Simulation summary

HfO2 (hafnia) (space group P21/c) (baddeleyite lattice, a < b < c, β = 100°, stretched along [100], other σij = 0) was studied in r²SCAN, where its length of the most stretched Hf–O bond at 0% tensile strain equals 2.163 Å, its length of the most stretched Hf–O bond at 1% tensile strain equals 2.166 Å, its length of the most stretched Hf–O bond at 2.5% tensile strain equals 2.174 Å, its length of the most stretched Hf–O bond at 5% tensile strain equals 2.192 Å, its length of the most stretched Hf–O bond at 7.5% tensile strain equals 2.216 Å and its length of the most stretched Hf–O bond at 8.8% tensile strain equals 2.231 Å. Within harmonic transition-state theory on rev-vdW-DF2, the reaction TaNI3* + H* → TaNI2* + HI* on N-terminated ε-TaN(10-11) (remark: this method missed its lab check on barriers; the barrier may be too low, as DFT didn't follow the whole path; the saddle is mainly another motion than the bond's breaking) is found to have a lg(kf/s⁻¹) at 200 °C, site-normalised, unit coverages of -13.9, a lg(kf/s⁻¹) at 300 °C, site-normalised, unit coverages of -9.0, a lg(kf/s⁻¹) at 400 °C, site-normalised, unit coverages of -5.6 and a log10(k_rev/s⁻¹) at 300 °C, per site at unit coverages of 6.2. gaseous Ni(MeCp)(allyl) (name: (allyl)(methylcyclopentadienyl)nickel) was studied in binary-encounter-Bethe (BEB) theory on Hartree-Fock orbitals with an ωB97M-V threshold (remark: not checked against measurements; its ionization threshold is unsure; Hartree-Fock's electronic state may differ from DFT's), where its total cross section for ionization by electron impact at 8 eV equals 0.297 Å², its total cross section for ionization by electron impact at 10 eV equals 1.13 Å², its total cross section for ionization by electron impact at 12 eV equals 2.16 Å², its total cross section for ionization by electron impact at 15 eV equals 3.94 Å², its total cross section for ionization by electron impact at 20 eV equals 7.89 Å² and its total cross section for ionization by electron impact at 30 eV equals 14.2 Å². A Ga atom (neighbours O at 1.78, 1.81 and 1.89 Å; H at 1.66 Å; nearest metal Zn at 2.82 Å; 1.66 Å from the defect) at an O vacancy holding two H (charge 0; as two H on metals; the missing O was bonded to 2 Ga and 1 Zn; nearest metals Ga at 1.7 Å, Zn at 1.9 Å, Ga at 2.9 Å, Zn at 3.4 Å and Zn at 3.6 Å) in amorphous Ga-Zn oxide (Ga:Zn = 1:5) was studied in r²SCAN (remark: not checked against measurements; a learned potential made the glass; includes a lasting rearrangement of the glass; with the core hole its sign may differ), where its initial-state ΔBE(Ga 1s) vs. the Ga mean in the defect-free film equals 0.03 eV and its Ga 1s binding energy shift in the initial-state approximation, relative to the same atom without the defect equals -0.50 eV. Within r2SCAN ΔSCF on r2SCAN+rVV10 geometries, a Cl atom (bonded to Si of the surface) of the adsorbed product of the step SiMe3Cl → SiMe3* + Cl* on bare Si(100) in the p(2×2) buckled-dimer reconstruction (coverage 0.85 × 10¹⁴ cm⁻²) (remark: not checked against measurements; the product may have lower forms) is found to have a Cl 2p3/2 XPS chemical shift from Cl bound to Si in gas-phase chlorotrimethylsilane (TMSCl) of -1.27 eV, an initial-state part of the Cl 2p3/2 shift (relative to Cl bonded to Si in gaseous SiMe3Cl) of 0.88 eV and a final-state (screening) part of the Cl 2p3/2 shift (relative to Cl bonded to Si in gaseous SiMe3Cl) of -2.15 eV. Within PBEsol, the band of the rock of NH2 bonded to Hf and Si (mixed with the twist of NH2 bonded to Hf and Si; one mode per cell) at the reacting site before the step N-HfCl3* + NH3 → N-HfCl2(NH2)* + HCl (earlier: HfCl4 binds at N-H and loses Cl as HCl) on β-Si3N4(0001) with 6.0 NH2 and 6.0 NH per nm² (1.5 nm² cell) (remark: such values missed their lab check in r2SCAN+rVV10; less sure, as it couples to atoms that were held) is found to have a harmonic vibrational wavenumber ν̃ of 826 cm^-1. Within LAK on r2SCAN geometries, an O atom (bonded to 4 In; 3.21 Å from the defect) at an O vacancy holding one H (charge +1; as H on metal; the missing O was bonded to 1 In and 2 Zn; nearest metals Zn at 2.0 Å, In at 2.1 Å, Zn at 2.3 Å, Ga at 2.8 Å and Ga at 3.0 Å) in non-crystalline InGaZnO4 (remark: such values missed their lab check; a learned potential made the glass) is found to have a ¹⁷O quadrupole coupling constant (C_Q) of 3.77 MHz. Within LAK, orthorhombic molybdenum monoboride (remark: not checked against measurements) is found to have an areal ballistic conductance for transport normal to the (001) plane of 1.23 ×10¹⁵ S/m², an areal ballistic conductance for transport normal to the (100) plane of 0.891 ×10¹⁵ S/m², an areal ballistic conductance for transport normal to the (010) plane of 0.960 ×10¹⁵ S/m², an areal ballistic conductance for transport normal to the (110) plane of 0.910 ×10¹⁵ S/m², an areal ballistic conductance for transport normal to the (101) plane of 1.04 ×10¹⁵ S/m² and an areal ballistic conductance for transport normal to the (011) plane of 1.19 ×10¹⁵ S/m². cation-deficient wurtzite Zn0.67Mg0.33O with 2.08% of cation sites vacant to compensate Ti on 2.08% of cation sites (zero stress, one Zn30Mg16TiO48 special quasirandom structure (SQS)) was studied in r2SCAN+rVV10, where its average Bader charge of Zn equals 1.28 e, its average Bader charge of Mg equals 1.74 e, its average Bader charge of Ti equals 2.23 e and its average Bader charge of O equals -1.42 e. Zn_In in c-indium(III) oxide (substitutional on Wyckoff letter d (multiplicity 24), surrounded by 6 oxygen atoms averaging 2.19 Å away) was studied in HSE06, where its d_min(Zn–O), q = +2 equals 1.98 Å, its off-center displacement of Zn (charge state +2) equals 0.43 Å, its d_min(Zn–O), q = +1 equals 2.06 Å, its off-center displacement of Zn (charge state +1) equals 0.27 Å, its d_min(Zn–O), q = -1 equals 2.09 Å and its off-center displacement of Zn (charge state -1) equals 0.03 Å. 1/3[2-1-10](0001) slip in Re (rhenium) (space group P63/mmc) was studied in PBEsol on r2SCAN geometries (remark: not checked against measurements), where its γ_usf with in-plane atomic positions held fixed and relaxation along the plane normal equals 1621 mJ/m². wurtzite-type AlN with lutetium substituted on 16.7% of the cation sites ((0001)-oriented film at 0% epitaxial strain, biaxial, one Al40Lu8N48 special quasirandom structure, uniform switching through the hexagonal layered (h-BN-type) phase) was studied in PBEsol (remark: not checked against measurements), where its energy barrier to polarisation reversal, ΔEb equals 340.2 meV per formula unit, its total energy change on polarization reversal with the dopant configuration frozen equals 2.5 meV per formula unit and its c-axis spontaneous polarization, half the polarization change on switching equals 120.9 μC/cm². Within a mean-field microkinetic model on optB88-vdW//rev-vdW-DF2 (worse than guessing on published processes), thermal ALD of CoAl with dicarbonyl(cyclopentadienyl)cobalt(I), Al(CH3)3 and H2 dosed in that order onto the (110) face of CoAl terminated by both aluminum and cobalt (doses: 10 Pa for 2 s then 100 Pa for 10 s then 100 Pa for 10 s, with 5 s purges) (remark: this model missed its lab check; the model has no sink for the precursor's carbon, so any that stays limits growth; no growth of CoAl, with solid C favoured; that may be false, as this functional puts deposition too far uphill; not yet steady) is found to have a net Al GPC at 200 °C of 0.00 atoms/nm², a net Co GPC at 200 °C of 0.00 atoms/nm², a net Al GPC at 300 °C of 0.00 atoms/nm² and a net Co GPC at 300 °C of 0.00 atoms/nm². an isolated Cu adatom on W(110) was studied in RPBE (remark: the same calculation in r2SCAN+rVV10 missed its lab check on barriers), where its lowest-barrier direction's hop activation energy equals 0.258 eV. α-PbO2-type TiO2 with 2 Al for Ti and 1 O vacancy in 16 formula units (one quasi-random cell, stress-free, space group P1) was studied in r2SCAN+rVV10 (remark: not checked against measurements; the α-PbO2-type cell's phonons weren't tested), where its average bond length dav of Ti equals 1.937 Å, its CN_eff(Ti) equals 5.5, its average bond length dav of Al equals 1.849 Å and its CN_eff(Al) equals 4.9. Within PBEsol, polar o-HfO2 with 3.12% of the cations replaced by Ba and 1.56% of the O sites left vacant as compensation (film orientation (001), biaxial strain 0%, alloy model: one Hf31BaO63 SQS, domain state: single, tensor axes: 1 = long axis, 3 = P direction from the fluorite reference) (remark: not checked against measurements) is found to have a stiffness tensor element c11 of 369 GPa, a stiffness tensor element c22 of 362 GPa, a stiffness tensor element c33 of 365 GPa, a stiffness tensor element c23 of 120 GPa, a stiffness tensor element c13 of 111 GPa and a stiffness tensor element c12 of 140 GPa. gas-phase elimination of the NH2⁻ anion from Nb(NH2)4⁻ to leave Nb(NH2)3 was studied in ωB97M-V//ωB97X-D3(BJ) (remark: not checked against measurements; a ground state's spin is unsure; the ion is at best metastable), where its ΔE_diss(0 K) equals 2.97 eV. Within ωB97M-V/C-PCM//B3LYP-D4, rupture of the silicon–oxygen bond of the low-k organosilicate model compound Si(CH3)(OH)2-OSi(OH)3 by the HF2⁻ anion in an aqueous medium (3 extra explicit H2O, [etchant] = 1 M, associative pathway) (remark: this method missed its lab check) is found to have a G_rel of the reactant complex (RC) at 25 °C, with the infinitely separated reactants set to zero of 6.7 kJ/mol, a relative Gibbs energy of TS1 (Si-F bond forming and H transfer, 25 °C, separated reactants taken as zero) of 47.9 kJ/mol, a Gibbs free energy at 25 °C of adduct intermediate Int1 referenced to the infinitely separated reactants of 47.3 kJ/mol, a ΔG(IM2) relative to isolated reactants (adduct, T = 25 °C) of 39.3 kJ/mol, a free energy of the third transition state (Si-O bond breaking) with respect to the isolated reactants at 25 °C of 43.0 kJ/mol and a Gibbs free energy of the product complex relative to the separated reactants at 25 °C of 4.9 kJ/mol. An O atom (bonded to 1 Ga and 3 Zn; to 1 Ga and 2 Zn without the defect; 3.21 Å from the defect) at interstitial H (charge -1; as a hydroxyl; nearest metals Ga at 2.3 Å, Zn at 2.3 Å, Zn at 2.4 Å, Zn at 2.6 Å and Zn at 2.7 Å) in amorphous GaZnO_x (Ga/Zn = 1/2) was studied in LAK on r2SCAN geometries (remark: such values missed their lab check; a learned potential made the glass; metals trap two of the electrons, and in HSE06 such forms are almost never as stable as charge +1; includes a lasting rearrangement of the glass), where its ¹⁷O quadrupole coupling constant (C_Q) equals -2.96 MHz. rock salt Al0.67Sc0.33N with compensating vacancies on 2.08% of the cation sites and compensating vacancies on 2.08% of the N sites (zero stress, one Al31Sc16N47 special quasirandom structure (SQS)) was studied in r2SCAN+rVV10, where its average Bader charge of Al equals 2.52 e, its average Bader charge of Sc equals 1.90 e and its average Bader charge of N equals -2.31 e. Within LDA, perovskite SrTiO3 with 1 Hf for Ti in 4 formula units ((001) film at +3% biaxial strain, space group P2, pseudocubic axes a ≤ b) (remark: not checked against measurements; for one orientation of the dopants; the cell is polar, so this may be a frozen ferroelectric's response; its symmetry isn't settled; omits the quantum motion that keeps real SrTiO3 non-polar; includes local shifts around the defects) is found to have an ionic polarisation using formal charges of 25.2 μC/cm². a symmetric Σ9(221) grain boundary with tilt axis [1-10] in FCC Ag was studied in r²SCAN, where its min. Ag-Ag interatomic distance, d_min equals 2.72 Å. A Ga atom (bonded to 4 O; 3.52 Å from the defect) at an O vacancy (charge +2; the missing O was bonded to 3 Ga; nearest metals Ga at 2.6 Å, Ga at 2.8 Å, Ga at 2.8 Å, Ga at 3.0 Å and Ga at 3.2 Å) in non-crystalline Ga2O3 was studied in LAK on r2SCAN geometries (remark: such values missed their lab check; a learned potential made the glass; the sign means little, as η is near 1), where its ⁷¹Ga quadrupole coupling C_Q (eQV_zz/h) equals 6.1 MHz. An S atom (bonded to H and C, and to 2 Mo of the surface) of intact adsorbed MeSH on clean Mo(110) (coverage 0.89 × 10¹⁴ cm⁻²) was studied in r2SCAN ΔSCF on r2SCAN+rVV10 geometries (remark: not checked against measurements; at best metastable, as a reacted form is lower), where its core-level S 2p3/2 binding-energy shift (relative to S bonded to H and C in gaseous MeSH, after adding the adsorbate-free surface's work function) equals -0.69 eV, its initial-state part of the S 2p3/2 shift (relative to S bonded to H and C in gaseous MeSH, after adding the adsorbate-free surface's work function) equals 2.81 eV and its final-state (screening) part of the S 2p3/2 shift (relative to S bonded to H and C in gaseous MeSH, after adding the adsorbate-free surface's work function) equals -3.50 eV.